Relaxed structures from a DFT study of Mg on Al's site at the intrinsic stacking fault on (111) in AlN (F-43m)

They can include metastable forms, forms that only their symmetry keeps from distorting, and reference structures, such as a clean host or a free molecule. Many lattices were held, and may come from another functional. Learned potentials proposed many of the starting structures, and made any amorphous part.

A periodic cell with the fault and a point defect at one site (131 Al, 1 Mg and 132 N atoms, charge -1), relaxed in r2SCAN:
264
Lattice="9.2651 -5.3492 0 0 10.6984 0 0 0 27.6933" pbc="T T T"
Al 4.634 -2.674 0.016
Al 7.722 -2.674 0.016
Al 0.002 0.001 0.014
Al 3.089 0.001 0.014
Al 6.177 0.001 0.014
Al 1.546 2.675 0.014
Al 4.634 2.675 0.014
Al 7.722 2.675 0.016
Al 3.09 5.349 0.015
Al 0.001 5.35 0.017
Al 6.178 5.35 0.016
Al 1.545 8.024 0.016
N 4.635 -2.675 1.905
N 7.723 -2.674 1.905
N 0.003 0 1.901
N 3.091 0 1.902
N 6.179 0 1.901
N 1.547 2.675 1.902
N 4.635 2.675 1.902
N 7.724 2.675 1.904
N 0.002 5.349 1.905
N 3.091 5.348 1.902
N 6.179 5.35 1.904
N 1.546 8.023 1.905
Al 6.179 -3.566 2.542
Al 1.547 -0.891 2.538
Al 4.635 -0.89 2.539
Al 7.722 -0.89 2.539
Al 0.003 1.783 2.538
Al 3.091 1.783 2.538
Al 6.179 1.783 2.539
Al 1.548 4.457 2.539
Al 4.635 4.457 2.539
Al 7.725 4.459 2.538
Al 0.002 7.132 2.542
Al 3.091 7.13 2.538
N 6.179 -3.567 4.43
N 1.547 -0.892 4.423
N 4.634 -0.892 4.423
N 7.719 -0.89 4.423
N 0.003 1.783 4.423
N 3.091 1.782 4.422
N 6.179 1.783 4.423
N 1.547 4.456 4.423
N 4.635 4.456 4.423
N 7.728 4.459 4.422
N 0.002 7.131 4.43
N 3.091 7.126 4.422
Al 7.726 -4.457 5.065
Al 6.177 -1.782 5.067
Al 9.264 -1.782 5.058
Al 1.548 0.892 5.065
Al 4.634 0.892 5.066
Al 7.72 0.892 5.066
Al 3.091 3.563 5.066
Al 6.183 3.568 5.058
Al 1.547 6.237 5.066
Al 4.634 6.237 5.066
Al 0.005 8.916 5.065
Al 3.091 8.91 5.058
N 9.252 -1.775 6.932
N 1.548 0.891 6.946
N 4.633 0.891 6.946
N 3.09 3.563 6.946
N 6.194 3.574 6.932
N 3.09 8.896 6.932
N 7.727 -4.455 6.951
N 6.173 -1.783 6.953
N 7.718 0.894 6.952
N 1.545 6.234 6.952
N 4.636 6.234 6.952
N 0.007 8.916 6.952
Al 7.721 -2.671 7.588
Al 0.01 0.003 7.59
Al 3.09 -0.017 7.59
Al 6.171 0.003 7.591
Al 9.261 -0.002 7.588
Al 1.533 2.681 7.59
Al 4.648 2.681 7.59
Al 7.724 2.679 7.588
Al 3.09 5.339 7.591
Al 6.184 5.347 7.589
Al 1.549 8.018 7.588
Al 4.631 8.018 7.589
N 3.089 -0.124 9.434
N 1.439 2.734 9.434
N 4.739 2.735 9.434
N 7.7 -2.67 9.478
N 0.001 -0.001 9.48
N 6.176 -0.001 9.481
N 9.25 0.014 9.478
N 7.743 2.679 9.478
N 3.089 5.346 9.48
N 6.193 5.363 9.479
N 1.539 8.001 9.479
N 4.639 8.001 9.479
Al 6.177 -3.567 10.108
Al 9.261 -3.554 10.095
Al 4.623 -0.904 10.096
Al 7.717 -0.89 10.104
Mg 3.089 1.782 10.111
Al 6.182 1.796 10.096
Al 1.53 4.453 10.096
Al 4.647 4.453 10.096
Al 7.726 4.459 10.104
Al 0 7.131 10.107
Al 3.089 7.126 10.104
Al 1.554 9.795 10.096
N 9.261 -3.57 12.005
N 4.636 -0.895 12.005
N 7.723 -0.895 12.006
N 6.18 1.779 12.005
N 1.544 4.461 12.005
N 4.631 4.461 12.005
N 7.717 4.455 12.006
N -0.001 7.131 12.008
N 3.088 7.134 12.006
N 6.176 7.131 12.008
N 1.539 9.804 12.005
N 3.088 1.782 12.15
Al 3.087 -1.778 12.622
Al 6.176 -1.783 12.624
Al 1.548 0.893 12.639
Al 4.627 0.892 12.638
Al 7.719 0.89 12.624
Al 0.005 3.561 12.621
Al 3.088 3.559 12.639
Al 6.17 3.561 12.621
Al 9.264 3.566 12.623
Al 1.544 6.239 12.624
Al 4.631 6.239 12.624
Al 7.721 6.239 12.623
N 3.087 -1.783 14.516
N 6.178 -1.786 14.517
N 1.527 0.881 14.537
N 4.647 0.881 14.537
N 7.723 0.889 14.516
N 0 3.565 14.516
N 3.087 3.584 14.537
N 6.174 3.565 14.516
N 9.261 3.563 14.516
N 1.542 6.243 14.517
N 4.632 6.243 14.517
N 7.717 6.239 14.516
Al 9.26 -3.568 15.128
Al 4.634 -0.895 15.128
Al 7.721 -0.893 15.123
Al 3.087 1.782 15.098
Al 6.179 1.781 15.128
Al 9.263 1.782 15.123
Al 1.542 4.46 15.128
Al 4.632 4.46 15.128
Al 7.718 4.456 15.122
Al 3.087 7.133 15.123
Al 6.176 7.131 15.123
Al 1.54 9.803 15.128
N 9.26 -3.564 17.019
N 4.631 -0.896 17.019
N 7.719 -0.891 17.015
N 3.086 1.783 17.005
N 6.179 1.785 17.018
N 9.264 1.783 17.015
N 1.539 4.459 17.019
N 4.635 4.459 17.019
N 7.72 4.458 17.014
N 3.087 7.131 17.015
N 6.175 7.132 17.015
N 1.543 9.802 17.019
Al 6.176 -1.784 17.624
Al 9.262 -1.783 17.625
Al 1.544 0.892 17.616
Al 4.629 0.893 17.616
Al 7.72 0.892 17.624
Al 3.087 3.564 17.616
Al 6.177 3.566 17.625
Al 9.263 3.565 17.624
Al 1.542 6.241 17.624
Al 4.632 6.241 17.624
Al 7.719 6.24 17.624
Al 3.087 8.913 17.625
N 7.719 -4.457 19.523
N 6.175 -1.783 19.524
N 9.263 -1.782 19.525
N 1.543 0.892 19.52
N 4.63 0.892 19.519
N 7.72 0.892 19.523
N 3.087 3.566 19.519
N 6.175 3.567 19.524
N 9.263 3.566 19.523
N 1.543 6.241 19.523
N 4.631 6.242 19.524
N 3.087 8.915 19.525
Al 9.264 -5.348 20.142
Al 4.631 -2.674 20.144
Al 7.719 -2.674 20.144
Al 3.087 0.001 20.141
Al 6.174 0.001 20.142
Al 9.264 0.001 20.144
Al 1.543 2.675 20.141
Al 4.631 2.674 20.141
Al 7.719 2.675 20.144
Al 3.087 5.348 20.142
Al 6.175 5.35 20.144
Al 1.542 8.024 20.144
N 9.264 -5.348 22.04
N 4.631 -2.674 22.041
N 7.719 -2.673 22.041
N 3.086 0.001 22.039
N 6.175 0.001 22.04
N 9.264 0.001 22.041
N 1.542 2.676 22.039
N 4.631 2.675 22.039
N 7.72 2.676 22.041
N 3.087 5.35 22.04
N 6.175 5.35 22.041
N 1.543 8.024 22.041
Al 6.175 -3.565 22.666
Al 9.263 -3.565 22.664
Al 1.542 -0.891 22.665
Al 4.631 -0.89 22.664
Al 7.719 -0.89 22.665
Al 3.086 1.784 22.663
Al 6.175 1.785 22.664
Al 9.264 1.784 22.665
Al 1.543 4.458 22.665
Al 4.631 4.458 22.665
Al 7.72 4.459 22.665
Al 3.087 7.133 22.665
N 6.177 -3.565 24.56
N 1.544 -0.891 24.559
N 4.632 -0.891 24.559
N 7.72 -0.89 24.559
N -0.001 1.784 24.559
N 3.088 1.784 24.558
N 6.176 1.784 24.558
N 1.544 4.458 24.559
N 4.632 4.458 24.559
N 7.721 4.459 24.559
N 0 7.133 24.56
N 3.088 7.133 24.56
Al 7.721 -4.457 25.187
Al 3.088 -1.782 25.187
Al 6.176 -1.782 25.187
Al 1.544 0.892 25.186
Al 4.632 0.893 25.186
Al 7.721 0.893 25.187
Al 0 3.567 25.187
Al 3.088 3.567 25.186
Al 6.177 3.567 25.187
Al 1.544 6.241 25.187
Al 4.633 6.241 25.187
Al 0 8.916 25.187
N 7.722 -4.456 27.078
N 3.09 -1.783 27.078
N 6.178 -1.782 27.078
N 1.546 0.892 27.076
N 4.633 0.892 27.076
N 7.722 0.892 27.077
N 0.001 3.567 27.078
N 3.089 3.567 27.076
N 6.178 3.567 27.078
N 1.545 6.241 27.078
N 4.634 6.242 27.078
N 0.002 8.916 27.078

A periodic cell with the fault and a point defect at one site (131 Al, 1 Mg and 132 N atoms, charge -1), relaxed in r2SCAN:
264
Lattice="9.2651 -5.3492 0 0 10.6984 0 0 0 27.6933" pbc="T T T"
Al 7.72 -2.669 0.024
Al 0.009 0.004 0.026
Al 3.089 -0.016 0.025
Al 6.17 0.004 0.027
Al 9.26 -0.001 0.025
Al 1.531 2.682 0.025
Al 4.647 2.682 0.025
Al 7.724 2.68 0.024
Al 3.089 5.34 0.026
Al 6.184 5.348 0.024
Al 1.549 8.019 0.024
Al 4.63 8.019 0.024
N 7.7 -2.67 1.914
N 3.089 -0.123 1.868
N 0.002 0 1.916
N 6.176 0 1.916
N 9.25 0.015 1.914
N 1.438 2.736 1.868
N 4.74 2.736 1.868
N 7.743 2.68 1.914
N 3.089 5.348 1.916
N 6.193 5.364 1.914
N 1.539 8.002 1.914
N 4.639 8.002 1.914
Al 6.177 -3.567 2.543
Al 9.262 -3.553 2.531
Al 4.623 -0.902 2.531
Al 7.717 -0.89 2.539
Mg 3.089 1.783 2.54
Al 6.181 1.796 2.531
Al 1.531 4.454 2.53
Al 4.647 4.454 2.53
Al 7.725 4.46 2.539
Al 0.001 7.132 2.543
Al 3.089 7.127 2.538
Al 1.554 9.796 2.53
N 6.177 -3.567 4.443
N 9.262 -3.57 4.44
N 4.638 -0.894 4.44
N 7.725 -0.894 4.44
N 6.181 1.779 4.44
N 1.546 4.462 4.44
N 4.632 4.462 4.439
N 7.718 4.455 4.439
N 0 7.131 4.443
N 3.089 7.135 4.439
N 1.54 9.805 4.44
N 3.089 1.782 4.573
Al 3.088 -1.776 5.054
Al 6.178 -1.782 5.057
Al 1.552 0.895 5.072
Al 4.625 0.895 5.072
Al 7.72 0.889 5.057
Al 0.007 3.562 5.054
Al 3.089 3.557 5.071
Al 6.17 3.562 5.054
Al 1.546 6.24 5.057
Al 4.631 6.24 5.057
Al 7.722 6.238 5.057
Al -0.001 8.916 5.057
N 3.088 -1.781 6.959
N 6.181 -1.785 6.962
N 1.531 0.883 6.984
N 4.645 0.883 6.984
N 7.724 0.888 6.962
N 0.003 3.564 6.96
N 3.088 3.58 6.984
N 6.174 3.564 6.959
N 9.261 3.564 6.961
N 1.545 6.244 6.962
N 4.632 6.244 6.961
N 7.718 6.237 6.962
Al 4.633 -2.672 7.576
Al 7.724 -2.678 7.576
Al 3.088 0.003 7.58
Al 6.182 -0.004 7.585
Al 1.548 2.672 7.58
Al 4.629 2.672 7.58
Al 7.718 2.671 7.575
Al 0.004 5.347 7.576
Al 6.173 5.347 7.575
Al 9.259 5.345 7.585
Al 3.088 5.355 7.585
Al 1.544 8.027 7.576
N 4.633 -2.673 9.479
N 7.722 -2.677 9.479
N 3.088 -0.001 9.486
N 6.181 -0.004 9.487
N 1.543 2.674 9.486
N 4.633 2.674 9.486
N 7.719 2.672 9.479
N 0.002 5.348 9.479
N 6.175 5.348 9.479
N 9.26 5.346 9.487
N 3.088 5.354 9.487
N 1.543 8.025 9.479
Al 6.176 -3.567 10.097
Al 1.543 -0.891 10.1
Al 4.633 -0.891 10.101
Al 7.724 -0.894 10.101
Al 0 1.781 10.1
Al 3.088 1.782 10.102
Al 6.176 1.781 10.1
Al 1.545 4.457 10.1
Al 4.631 4.457 10.1
Al 7.717 4.455 10.101
Al 0 7.132 10.097
Al 3.088 7.135 10.101
N 6.176 -3.567 11.998
N 9.264 -3.567 12.001
N 4.632 -0.892 12.001
N 7.722 -0.893 12
N 3.087 1.783 12.002
N 6.176 1.782 12.001
N 9.264 1.783 11.998
N 1.544 4.458 12.001
N 4.631 4.458 12.001
N 7.718 4.456 12
N 3.087 7.134 12
N 1.543 9.806 12.001
Al 3.087 -1.782 12.622
Al 6.176 -1.784 12.621
Al 1.543 0.891 12.622
Al 4.632 0.891 12.622
Al 7.72 0.891 12.621
Al 0 3.565 12.622
Al 3.087 3.566 12.622
Al 6.175 3.565 12.622
Al 9.263 3.565 12.621
Al 1.543 6.241 12.621
Al 4.631 6.241 12.621
Al 7.719 6.24 12.621
N 7.72 -4.458 14.507
N 3.088 -1.783 14.508
N 6.176 -1.783 14.507
N 1.543 0.891 14.508
N 4.632 0.891 14.508
N 7.72 0.891 14.507
N -0.001 3.566 14.508
N 3.088 3.566 14.508
N 6.176 3.566 14.508
N 9.264 3.566 14.507
N 1.543 6.241 14.507
N 4.632 6.241 14.507
Al 6.176 -3.566 15.122
Al 9.264 -3.566 15.122
Al 1.543 -0.892 15.122
Al 4.632 -0.892 15.122
Al 7.72 -0.892 15.122
Al 3.088 1.783 15.122
Al 6.176 1.783 15.122
Al 1.543 4.458 15.122
Al 4.632 4.458 15.122
Al 7.72 4.458 15.122
Al -0.001 7.132 15.122
Al 3.088 7.132 15.122
N 6.177 -3.566 17.006
N 1.544 -0.892 17.006
N 4.633 -0.892 17.006
N 7.721 -0.892 17.006
N 0 1.783 17.006
N 3.088 1.783 17.006
N 6.177 1.783 17.006
N 1.544 4.458 17.006
N 4.633 4.458 17.006
N 7.721 4.458 17.006
N 0 7.132 17.006
N 3.088 7.132 17.006
Al 7.721 -4.458 17.625
Al 3.088 -1.783 17.625
Al 6.177 -1.783 17.625
Al 1.544 0.892 17.624
Al 4.633 0.892 17.624
Al 7.721 0.892 17.625
Al 0 3.566 17.625
Al 3.088 3.566 17.624
Al 6.177 3.566 17.625
Al 1.544 6.241 17.625
Al 4.633 6.241 17.625
Al 0 8.915 17.625
N 7.721 -4.457 19.515
N 3.089 -1.783 19.515
N 6.177 -1.783 19.515
N 1.545 0.892 19.514
N 4.633 0.892 19.514
N 7.721 0.892 19.515
N 0 3.566 19.515
N 3.089 3.566 19.514
N 6.177 3.566 19.515
N 1.544 6.241 19.515
N 4.633 6.241 19.515
N 0 8.915 19.515
Al 4.633 -2.675 20.147
Al 7.721 -2.675 20.147
Al 0.001 0 20.146
Al 3.089 0 20.146
Al 6.177 0 20.146
Al 1.545 2.675 20.146
Al 4.633 2.675 20.146
Al 7.722 2.675 20.147
Al 0 5.349 20.147
Al 3.089 5.349 20.146
Al 6.177 5.349 20.147
Al 1.544 8.024 20.147
N 4.633 -2.675 22.035
N 7.721 -2.674 22.035
N 0.002 0.001 22.032
N 3.089 0 22.033
N 6.176 0.001 22.032
N 1.545 2.675 22.033
N 4.633 2.675 22.033
N 7.722 2.675 22.035
N 0 5.35 22.035
N 3.089 5.348 22.032
N 6.178 5.35 22.035
N 1.545 8.023 22.035
Al 6.177 -3.566 22.673
Al 1.545 -0.891 22.669
Al 4.633 -0.891 22.669
Al 7.72 -0.89 22.669
Al 0.001 1.783 22.669
Al 3.089 1.783 22.669
Al 6.177 1.783 22.669
Al 1.545 4.457 22.669
Al 4.633 4.457 22.669
Al 7.724 4.459 22.669
Al 0.001 7.132 22.673
Al 3.089 7.13 22.669
N 6.178 -3.566 24.56
N 1.546 -0.891 24.553
N 4.633 -0.891 24.553
N 7.717 -0.888 24.553
N 0.002 1.784 24.553
N 3.09 1.783 24.552
N 6.177 1.784 24.553
N 1.545 4.457 24.553
N 4.634 4.457 24.553
N 7.727 4.461 24.552
N 0.001 7.132 24.56
N 3.089 7.126 24.552
Al 7.725 -4.456 25.196
Al 6.175 -1.781 25.196
Al 9.262 -1.78 25.188
Al 1.547 0.892 25.195
Al 4.632 0.892 25.195
Al 7.719 0.893 25.196
Al 3.09 3.564 25.195
Al 6.183 3.569 25.187
Al 1.545 6.238 25.196
Al 4.634 6.237 25.196
Al 0.004 8.917 25.196
Al 3.09 8.91 25.187
N 7.726 -4.454 27.082
N 6.172 -1.781 27.082
N 9.25 -1.774 27.061
N 1.547 0.892 27.075
N 4.632 0.892 27.075
N 7.717 0.895 27.082
N 3.089 3.564 27.075
N 6.193 3.575 27.061
N 1.544 6.235 27.082
N 4.635 6.235 27.082
N 0.007 8.917 27.082
N 3.089 8.897 27.061

A periodic cell with the fault and a point defect at one site (131 Al, 1 Mg and 132 N atoms, charge -1), relaxed in r2SCAN:
264
Lattice="9.2651 -5.3492 0 0 10.6984 0 0 0 27.6933" pbc="T T T"
Al 4.628 -2.67 0.017
Al 7.707 -2.675 0.01
Mg 0 0.002 0.022
Al 3.092 0.016 0.01
Al 6.176 0.003 0.021
Al 1.557 2.674 0.01
Al 4.636 2.679 0.017
Al 7.73 2.667 0.01
Al 0 5.347 0.016
Al 3.088 5.352 0.021
Al 6.172 5.365 0.01
Al 1.534 8.016 0.01
N 4.635 -2.674 1.918
N 7.721 -2.666 1.919
N 3.091 -0.001 1.919
N 6.176 0.003 1.921
N 1.542 2.683 1.919
N 4.628 2.676 1.918
N 7.715 2.676 1.919
N 6.172 5.348 1.919
N -0.001 5.356 1.918
N 3.088 5.352 1.922
N 1.549 8.025 1.919
N -0.001 0.003 2.054
Al 6.183 -3.567 2.532
Al 4.631 -0.89 2.536
Al 7.722 -0.888 2.536
Al 3.081 1.782 2.532
Al 6.175 1.788 2.536
Al 9.264 1.794 2.532
Al 1.541 4.461 2.536
Al 4.633 4.459 2.536
Al 3.089 7.137 2.536
Al 9.264 -3.571 2.552
Al 1.536 -0.884 2.553
Al 7.727 4.465 2.553
N 6.178 -3.564 4.438
N 4.635 -0.891 4.44
N 7.721 -0.883 4.44
N 3.084 1.785 4.438
N 6.171 1.785 4.44
N 9.264 1.79 4.439
N 1.542 4.466 4.441
N 4.628 4.458 4.441
N 3.092 7.134 4.441
N 9.264 -3.547 4.464
N 1.556 -0.896 4.464
N 7.707 4.454 4.464
Al 7.723 -4.456 5.06
Al 3.093 -1.783 5.064
Al 6.179 -1.781 5.055
Al 9.264 -1.773 5.064
Al 1.54 0.893 5.06
Al 4.628 0.892 5.055
Al 7.719 0.899 5.055
Al 3.083 3.568 5.055
Al 6.17 3.566 5.064
Al 9.264 3.573 5.06
Al 1.543 6.248 5.055
Al 4.635 6.241 5.055
N 7.72 -4.455 6.964
N 3.092 -1.783 6.965
N 6.178 -1.781 6.958
N 1.544 0.894 6.964
N 4.63 0.893 6.958
N 7.719 0.896 6.958
N -0.001 3.575 6.965
N 3.085 3.568 6.958
N 6.171 3.566 6.965
N 9.264 3.568 6.964
N 1.544 6.245 6.958
N 4.633 6.242 6.958
Al 4.635 -2.674 7.578
Al 7.722 -2.672 7.578
Al -0.001 0.002 7.579
Al 3.087 0.001 7.578
Al 6.176 0.002 7.574
Al 1.542 2.677 7.578
Al 4.628 2.675 7.578
Al 7.719 2.678 7.578
Al -0.001 5.356 7.578
Al 3.088 5.352 7.574
Al 6.176 5.35 7.578
Al 1.544 8.027 7.578
N 4.634 -2.675 9.478
N 7.721 -2.673 9.478
N 0 0.001 9.479
N 3.088 0 9.478
N 6.176 0.001 9.475
N 1.544 2.676 9.478
N 4.63 2.674 9.478
N 7.72 2.676 9.478
N 6.176 5.35 9.478
N 0 5.353 9.478
N 3.088 5.35 9.475
N 1.545 8.025 9.478
Al 6.178 -3.566 10.099
Al 1.544 -0.891 10.099
Al 4.633 -0.891 10.098
Al 7.721 -0.89 10.098
Al 0 1.784 10.099
Al 3.087 1.783 10.099
Al 6.176 1.784 10.098
Al 1.544 4.459 10.098
Al 4.632 4.458 10.098
Al 7.721 4.458 10.099
Al 0 7.134 10.099
Al 3.089 7.133 10.098
N 6.178 -3.567 11.996
N 1.545 -0.893 11.996
N 4.634 -0.893 11.994
N 7.722 -0.892 11.994
N 0.001 1.782 11.996
N 3.089 1.782 11.996
N 6.178 1.782 11.994
N 1.545 4.457 11.994
N 4.633 4.456 11.994
N 7.722 4.457 11.996
N 0.001 7.132 11.995
N 3.09 7.131 11.994
Al 7.722 -4.459 12.621
Al 3.09 -1.785 12.62
Al 6.178 -1.784 12.62
Al 1.545 0.89 12.62
Al 4.634 0.89 12.62
Al 7.722 0.89 12.62
Al 0.001 3.565 12.62
Al 3.089 3.565 12.62
Al 6.178 3.565 12.62
Al 1.546 6.24 12.62
Al 4.634 6.239 12.62
Al 0.001 8.914 12.62
N 6.179 -1.786 14.503
N 1.546 0.889 14.504
N 4.634 0.889 14.503
N 7.723 0.889 14.503
N 0.002 3.564 14.503
N 3.09 3.563 14.503
N 6.178 3.563 14.503
N 1.546 6.238 14.503
N 4.634 6.238 14.503
N 7.723 6.238 14.504
N 0.002 8.912 14.504
N 3.091 8.912 14.503
Al 4.635 -0.894 15.123
Al 7.723 -0.894 15.123
Al 0.002 1.78 15.122
Al 3.091 1.78 15.123
Al 6.179 1.78 15.123
Al 1.546 4.455 15.123
Al 4.634 4.455 15.123
Al 7.723 4.455 15.122
Al 0.002 7.129 15.123
Al 3.09 7.129 15.123
Al 6.178 7.13 15.123
Al 1.546 9.804 15.122
N 4.635 -0.895 17.004
N 7.723 -0.895 17.004
N 0.002 1.78 17.003
N 3.091 1.78 17.004
N 6.179 1.78 17.004
N 1.546 4.454 17.004
N 4.635 4.455 17.004
N 7.723 4.454 17.003
N 0.002 7.128 17.004
N 3.09 7.129 17.004
N 6.179 7.129 17.004
N 1.546 9.804 17.003
Al 6.179 -1.786 17.627
Al 1.546 0.888 17.626
Al 4.635 0.888 17.627
Al 7.723 0.888 17.627
Al 0.002 3.562 17.626
Al 3.091 3.563 17.627
Al 6.179 3.563 17.626
Al 1.546 6.237 17.627
Al 4.634 6.238 17.627
Al 7.723 6.237 17.626
Al 0.002 8.912 17.626
Al 3.09 8.912 17.626
N 6.178 -1.785 19.515
N 1.546 0.889 19.513
N 4.635 0.889 19.515
N 7.723 0.888 19.515
N 0.002 3.562 19.512
N 3.091 3.564 19.515
N 6.18 3.564 19.512
N 1.546 6.237 19.515
N 4.634 6.238 19.515
N 7.723 6.238 19.513
N 0.002 8.912 19.513
N 3.089 8.913 19.512
Al 7.723 -2.677 20.149
Al 3.09 -0.003 20.149
Al 1.546 2.672 20.149
Al 4.636 2.673 20.148
Al 7.723 2.672 20.149
Al 0.002 5.344 20.148
Al 6.179 5.347 20.149
Al 1.546 8.022 20.149
Al 4.632 8.023 20.148
Al 0.002 10.696 20.149
Al 6.178 -0.003 20.152
Al 3.09 5.347 20.152
N 4.629 -2.673 22.032
N 7.722 -2.677 22.033
N 0.002 -0.002 22.032
N 3.089 -0.001 22.033
N 6.178 -0.002 22.039
N 1.546 2.672 22.032
N 4.639 2.676 22.032
N 7.723 2.673 22.033
N 0.002 5.341 22.032
N 3.09 5.348 22.039
N 6.179 5.348 22.033
N 1.545 8.022 22.033
Al 6.174 -3.565 22.666
Al 1.544 -0.892 22.675
Al 4.631 -0.891 22.676
Al 7.723 -0.896 22.676
Al 0.002 1.78 22.675
Al 3.094 1.784 22.666
Al 6.181 1.783 22.676
Al 1.545 4.453 22.676
Al 4.637 4.458 22.676
Al 7.724 4.457 22.675
Al 0.001 7.126 22.666
Al 3.087 7.133 22.676
N 6.162 -3.557 24.54
N 3.104 1.792 24.54
N 0 7.115 24.54
N 1.543 -0.89 24.555
N 4.628 -0.887 24.562
N 7.72 -0.897 24.561
N 0.001 1.781 24.555
N 6.183 1.785 24.561
N 1.546 4.452 24.561
N 4.638 4.462 24.562
N 7.723 4.459 24.555
N 3.083 7.134 24.562
Al 7.708 -4.449 25.199
Al 3.081 -1.778 25.2
Al 6.171 -1.783 25.197
Al 1.558 0.9 25.199
Al 4.635 0.898 25.197
Al 7.725 0.888 25.197
Al 0.001 3.558 25.199
Al 3.094 3.566 25.197
Al 6.185 3.571 25.199
Al 1.541 6.237 25.197
Al 4.631 6.247 25.197
Al 0.001 8.9 25.199
N 7.614 -4.394 27.042
N 1.65 0.955 27.042
N 0 8.795 27.042
N 3.087 -1.78 27.089
N 6.161 -1.765 27.086
N 4.653 0.899 27.086
N 7.715 0.873 27.086
N 0 3.567 27.088
N 3.103 3.584 27.086
N 6.178 3.569 27.088
N 1.55 6.222 27.086
N 4.611 6.248 27.086
